We ran r2SCAN on AsGaSc<sub>4</sub>Se<sub>2</sub> in P2/m, #10 and found that its mean atoms-in-molecules (AIM) charge on Sc is 1.60 e, its mean atoms-in-molecules (AIM) charge on Ga is -1.76 e, its mean atoms-in-molecules (AIM) charge on As is -1.79 e and its mean atoms-in-molecules (AIM) charge on Se is -1.43 e.

When Cl<sub>4</sub>Cs<sub>2</sub>NaTl in P2/m, #10 is calculated with r²SCAN+rVV10, the mean atoms-in-molecules (AIM) charge on Cs is 0.85 e, the mean atoms-in-molecules (AIM) charge on Na is 0.90 e, the mean atoms-in-molecules (AIM) charge on Tl is 0.71 e and the mean atoms-in-molecules (AIM) charge on Cl is -0.83 e.